DFT results

compound, space group, case, method, remark, result
HfO₂, "Pca2₁, no. 29", "titanium on the hafnium site (TiHf), charge -2, spin 1, about C1 symmetry, nucleus: Hf with 7 O at 2.04 to 2.23 Å, 3.88 Å from the atom with the most spin", DD-PBE0 on HSE06 geometries, hardly checked against measurements for such a metal; the electron may be partly the host's own; the isotropic part lacks core polarization, isotropic ¹⁷⁷Hf hyperfine coupling a 2.16 MHz; axial ¹⁷⁷Hf hyperfine coupling b (A∥ = a + 2b) 0.13 MHz
amorphous SiO₂ surface with F at an areal density of 4.1 atoms/nm², -, "N atom (bonded to H and 2 C, and to Si of the surface) of intact adsorbed HNMe2, θ = 0.69 nm⁻²", r2SCAN+rVV10, "one small patch, and a learned potential made the glass; the surface is metastable, as it has a lower form", bond length N-H 1.02 Å; bond length N-C 1.48 Å; bond length N-Si (to the surface) 2.06 Å; height above the adsorbate-free surface's top heavy atom 0.3 Å